Calculated properties

CoSi2 [Fm-3m] (fluorite-type structure, under a constant hydrostatic pressure of 4 GPa, in shear on (001) along [110], other stresses relaxed, stress and strain counted from the hydrostatic state) was studied in RPBE (remark: past the first instability in r2SCAN), where its Cauchy shear stress at 21% shear strain equals 14.4 GPa, its Cauchy shear stress at 24.5% shear strain equals 17.9 GPa, its Cauchy shear stress at 28% shear strain equals 21.0 GPa, its Cauchy shear stress at 31.5% shear strain equals 23.2 GPa, its Cauchy shear stress at 35% shear strain equals 24.1 GPa and its Cauchy shear stress at 38.5% shear strain equals 23.8 GPa.
Within RPBE//rev-vdW-DF2, the elementary step IrF* + H* ⟶ Ir* + HF* on Al/Ir-terminated IrAl(110) (remark: the saddle is only one stage's, and another may be higher; DFT didn't follow the whole path) is found to have a reaction barrier referenced to the separately adsorbed reactants of 1.46 eV.
dissociative ionization of gaseous C2H5Br into CH2BrCH2 + H⁺ + 2 e⁻ by electron impact (parent molecule: bromoethane) was studied in B2GP-PLYP-D3(BJ)//ωB97X-D3(BJ) (remark: this method's mean absolute error is over its lab check's limit), where its 0 K thermochemical limit for the reaction equals 17.70 eV.
the gas-phase dissociation IrH2F⁻ → IrHF⁻ + H was studied in ωB97M-V//ωB97X-D3(BJ) (remark: not checked against measurements), where its ΔE of dissociation at 0 K equals 2.80 eV.